Calculations on Pb3Pd2Zr [No. 42] with HSE06 yield an elastic Debye temperature of 170.1 K.
Calculations on CoS [No. 87] with r2SCAN yield a density of 5.528 g/cm³, a mean distance to the nearest neighbour of 2.182 Å, a lattice constant a of 8.294 Å, a lattice constant c of 3.179 Å and a mean distance from the S site to its 5 nearest neighbours of 2.246 Å. In experiments on CoS (P63/mmc), the density is 5.95 g/cm³.
Calculations on La3O3Te [No. 148] with PBEsol yield a density of states within about 0.4 eV of the Fermi level of 0.432 states/eV per atom.
With OFR2, we obtain for MgRh6Pt [C2/m] a computed band gap of 0.00 eV.
With PBEsol, we obtain for AgCo2GaTe4 [I-42m] (remark: not the ground state; doubtful) a formation energy of 0.03 eV/atom.
Calculations on As2TeZn [No. 160] (+1% biaxial strain in the (0001) plane, other dimensions held) with HSE06+D3 yield a mean distance to the nearest neighbour of 2.536 Å, a shortest distance from As to its first shell of neighbours of 2.473 Å and a longest distance from As to its first shell of neighbours of 2.595 Å.
Calculations on a freestanding sheet of ordered ZrSe0.75Te1.25 with LDA yield a work function of 5.13 eV.
With PBEsol, we obtain for AuCu2Y3 [No. 123] a formation energy of -0.44 eV/atom.
Calculations on Au5HfZn4 [No. 123] (-1% biaxial strain in the (001) plane) with r2SCAN yield a strain normal to the (001) plane of 1.486 %.
Calculations on As2Hf3Sc [No. 115] with LDA (remark: doubtful: it includes the strain energy of another functional's geometry) yield a formation energy of -0.80 eV/atom.
Calculations on LiO2Sb [No. 129] with DD-PBE0 yield a computed band gap of 1.40 eV.
Calculations on BaCa2CdMgZn2 [No. 160] with PBEsol yield a density of states within about 0.2 eV of the Fermi level of 0.872 states/eV per atom, a shear modulus (Hill average) of 10.82 GPa, a Young's modulus (Hill average) of 28.34 GPa, an elastic constant C11 of 54.17 GPa, an elastic constant C12 of 22.25 GPa and an elastic constant C13 of 19.53 GPa.
Calculations on TiCr2Pt9 [P4/mmm] with optPBE-vdW yield a net magnetic moment of 0.46 μB/atom.
With GW (G0W0@HSE06), we obtain for BaGe3O4 [No. 190] (+0.8% biaxial strain in the (10-10) plane) a computed band gap of 3.75 eV.
Calculations on Bi2O7Zn2 [No. 12] with LAK (remark: doubtful: it includes the strain energy of another functional's geometry) yield a formation energy of -1.05 eV/atom.
With OFR2, we obtain for In2LaPdPt [No. 129] (+2.25% shear strain between [110] and [001]) (remark: doubtful) a density of states within about 0.2 eV of the Fermi level of 0.676 states/eV per atom.